Within SOGGA, a neutral bromine-on-iodine antisite in ordered MnClBr<sub>0.5</sub>I<sub>0.5</sub> in Cm (24-site supercell) is found to have a computed widest gap near the Fermi level of 1.238 eV and a computed gap between filled and empty levels of 1.238 eV.
Within SevenNet-0 (machine-learned potential), Hf<sub>2</sub>ZrS<sub>4</sub>Te<sub>2</sub> in C2/m (remark: doubtful: it includes the strain energy of another functional's geometry) is found to have a formation energy of -1.32 eV per atom.
Substitutional tin on the germanium site in Sr<sub>3</sub>GeO<sub>5</sub> in I4/mcm (substituted fraction x = 1/4) was studied in BLYP (remark: doubtful: it includes the strain energy of another functional's geometry), where its substitution energy equals 1.88 eV.
Within PBEsol+DMFT, a neutral sodium-on-manganese antisite in Na<sub>2</sub>MnSnSe<sub>4</sub> in P-4 (32-site supercell) is found to have a largest lasting moment of a d shell in the paramagnet of 4.773 μB and a largest instantaneous moment of a d shell of 4.797 μB.
Within DFT (r2SCAN), a neutral tantalum-on-niobium antisite in ordered Ta<sub>1.6</sub>Nb<sub>0.4</sub>C in P-1 (30-site supercell) is found to have a density of states within about 0.4 eV of the Fermi level of 0.265 states/eV per atom.
Within MACE-MPA-0 (machine-learned potential), a neutral indium-on-arsenic antisite in Ta<sub>4</sub>InC<sub>2</sub>As in P-6m2 (32 atoms per supercell, pure elements as reference) is found to have a formation energy of 1.46 eV.
V<sub>6</sub>BC<sub>3</sub> in C2/m was studied in DFT (r2SCAN), where its formation energy equals -0.54 eV per atom.
Within DFT (r2SCAN), ThTlTe<sub>2</sub>Br in P2<sub>1</sub>/m is found to have a volume of 40.4 Å³ per atom.